Simulation summary

According to WC, zircon-type VBiO4 (uniaxial strain ε = +2.4% along [110]) has a mh* (harmonic average over directions) of 0.874 m₀.
At the DFT (LDA) level, TiSiO4 (space group Cmmm, no. 65) (+1% biaxial strain parallel to (001)) shows a mh* (harmonic average over directions) of 1.812 m₀, a strain energy of 2.686 meV atom⁻¹ and an average in-plane stress (σxx + σyy)/2 (tensile > 0) of 4.749 GPa.
At the DFT-PBE level, ordered Hg0.5Mg0.5Te (space group P63mc, no. 186) (remark: doubtful: the gap is so narrow that the bands may be inverted) shows a mh* (harmonic average over directions) of 0.096 m₀.
According to DFT-r2SCAN, Sn2K2Se5 (space group C2/c, no. 15) (at p = 3 GPa) has a mh* (harmonic average over directions) of 0.890 m₀.